First-principles data

Within HSE06 hybrid DFT, near-interface Al_Ga with added F in a-SiO2/a-InGaZnO4 (model 2) (6.4 angstroms inside the InGaZnO4 (amorphous) from interface 1) (remark: one site in one model; includes a wider rearrangement of the stack; an unsure charge correction; not checked against measurements) is found to have a binding energy relative to interstitial F 7.0 Å into amorphous InGaZnO4, bound positive, Fermi level at the amorphous InGaZnO4 valence band edge of 4.36 eV.